DFT results

Crystal; Symmetry; System; Theory; Remark; Result
In3P2As; Pmm2; S substituting for As, 1 in 4; DFT (PBEsol); doubtful; substitutional energy -0.12 eV
Ba3In5; P63/mmc; Ga substituting for In (3-fold site), 1 in 20; hybrid DFT (HSE06); -; DOS within ~0.4 eV of EF 0.421 states/eV per atom
CoPdNi; P3m1, #156; Au_Pd (site 1 of 4), 25% Au doping; hybrid DFT (HSE06); -; "DOS within ~0.4 eV of EF 0.339 states/eV per atom; spin polarisation in the vicinity of the Fermi level -30.61 %; highest spin moment of any atom 2.321 μ_B"
Ga7PAs2Sb4; Imm2, #44; Sn_As (site 2 of 2), 1/4 substitution; DFT (r2SCAN); -; "unit-cell parameter a 4.207 Å; b-axis lattice constant 4.171 Å; unit cell dimension c 41.82 Å; ⟨dNN⟩ (dopant site, 4-fold coordination) 2.604 Å; relative change in volume per atom 1.884 %"
triclinic CuWO4; -; -; SCAN+rVV10; not the ground state; calculated ε(lowest unoccupied) − ε(highest occupied) 1.019 eV
Zn2OS(110) surface; I-42d, #122; d_slab = 5.2 Å; hybrid DFT (HSE06); -; VBM depth below vacuum 6.72 eV
Mg4Pt5Cu(101) surface; P4/mmm, #123; d_slab = 11.6 Å; DFT (r2SCAN); doubtful; DOS within ~0.2 eV of EF 0.323 states/eV per atom
ZnS2C2O6F6; R-3, #148; ultrathin sheet, 2L; HSE06+D3; -; "calculated min. direct gap 8.333 eV; directionally averaged hole effective mass (harmonic mean) 2.058 m_e"